Calculated properties

CrB-type CaSi, (001) slab, slab thickness = 13.5 Å / r²SCAN / calculated band gap 0.00 eV
ZrHf₃S₅Se₃ in Pm / PET-MAD-S 1.6+D3(BJ) (machine-learned potential) / formation energy -1.77 eV per atom
MnCdS₂ in Pmn2₁ / SevenNet-l3i5 (machine-learned potential) / lowest optical phonon at the zone centre (negative if imaginary) 37.43 cm⁻¹
CsCl-type YMg, (110) slab, slab thickness = 16.1 Å / SevenNet-0 (machine-learned potential) / surface energy 0.63 J/m²